cubic LuCu5, r2SCAN-optimized geometry by r2SCAN + spin-orbit coupling -> ⟨vF⟩ 4.21 ×10⁵ m/s
Li2RhIn [F-43m], r2SCAN structure by r2SCAN + spin-orbit coupling -> ⟨vF⟩ 8.34 ×10⁵ m/s